First-principles data

Q: What does N12 give for CaS$_2$ in No. 71?
A: The conduction-band effective mass is 0.35 m₀.

Task: estimate the r²SCAN result for LiCu$_3$TiTe$_4$ in No. 215.
Answer: conduction-band effective mass 1.76 m₀

Task: estimate the LDA result for Sr$_2$SbBr in No. 141 (remark: doubtful).
Answer: conduction-band effective mass 0.34 m₀

Q: What does HSE06 give for InGaBAlAs$_4$ in No. 6?
A: The conduction-band effective mass is 0.08 m₀.